{"formula": "ZrSnS2Se2", "sg": "P2/m", "case": "Bi substituting for Se, 1 in 8", "xc": "PBE+D3(BJ)", "substitutional energy [eV]": 1.0}
{"formula": "ZnSb₂O₄", "sg": "P4₂/mbc, tetragonal", "case": "Zn-site Cd (Cd_Zn), 1 in 4", "xc": "MACE-MPA-0 (machine-learned potential)", "substitutional energy [eV]": 0.8}
{"formula": "ordered Hf₀.₈Ti₀.₂N", "sg": "I4/mmm, tetragonal", "case": "Hf-site Zr (Zr_Hf) (site 2 of 2), 1 in 20", "xc": "PBEsol", "remark": "doubtful", "substitutional energy [eV]": -0.1}
{"formula": "wurtzite GaAs", "sg": "P6₃mc, hexagonal", "case": "Ga-site Pb (Pb_Ga), 1 in 24", "xc": "PET-OMat-S (machine-learned potential)", "substitutional energy [eV]": 1.4}
{"formula": "Mo₃TaS₈", "sg": "P6̄m2, hexagonal", "case": "Mo-site Re (Re_Mo) (site 1 of 2), 1 in 9", "xc": "PBE", "remark": "doubtful: it includes the strain energy of another functional's geometry", "substitutional energy [eV]": 1.7}
{"formula": "B1 TaC", "case": "C-site B (B_C), 1 in 16", "xc": "PBE", "remark": "doubtful: it includes the strain energy of another functional's geometry", "substitutional energy [eV]": 0.1}
{"formula": "Al₂Mo₃TiC₂", "sg": "P3m1, trigonal", "case": "C-site N (N_C) (next to 3 Mo and 3 Ti), 1 in 8", "xc": "PBEsol", "substitutional energy [eV]": -1.2}
{"formula": "InLiCs₂Cl₄", "sg": "P4mm, tetragonal", "case": "Cl-site Te (Te_Cl) (next to 1 Li), 1 in 16", "xc": "PBE", "remark": "doubtful: it includes the strain energy of another functional's geometry", "substitutional energy [eV]": 3.6}
{"formula": "Hg3ZnTe4", "sg": "P-43m", "case": "I substituting for Te, 1 in 16", "xc": "SCAN", "remark": "doubtful: it includes the strain energy of another functional's geometry", "substitutional energy [eV]": 0.3}
{"formula": "SnGeSiN₄", "sg": "Cc, monoclinic", "case": "Sn-site Ga (Ga_Sn), 1 in 4", "xc": "PBEsol", "substitutional energy [eV]": -0.6}
{"formula": "3C-AlN", "case": "N-site P (P_N), 1 in 27", "xc": "r2SCAN", "substitutional energy [eV]": 4.6}
{"formula": "GeSe₂", "case": "Ge-site Zr (Zr_Ge) in a sheet, 1 in 12", "xc": "PBEsol", "substitutional energy [eV]": -2.9}